DFT results

r2SCAN run on Co at the (20-21)[1-210] symmetric tilt grain boundary in hcp Ru, substituting for Ru, 4.18 solute atoms per nm² (remark: the functionals differ on the solute's moment) finished: μ(Co solute) = 1.65 Bohr magnetons
PBEsol run on cobalt at the Σ5 [001](210) symmetrical tilt grain boundary in fcc rhodium, substituting for Rh, 3.1 solute atoms per nm² finished: μ(Co solute) = 1.64 Bohr magnetons
PBEsol run on Co_Al substitution at the Σ3 (112)[11̄0] STGB in CsCl-type RuAl, 1.15 solute atoms per nm² (remark: the functionals differ on the solute's moment) finished: μ(Co solute) = 0.83 Bohr magnetons
LDA run on Co at the Σ9 (221)[1-10] symmetric tilt grain boundary in fcc Cu, substituting for Cu, 5.21 solute atoms per nm² (remark: the solute's site lies off the boundary plane) finished: μ(Co solute) = 1.30 Bohr magnetons